{"formula": "La1 O6 Sr2 Ta1", "sg": "P4/mmm", "xc": "DFT-PBE", "volume [A^3/atom]": 16}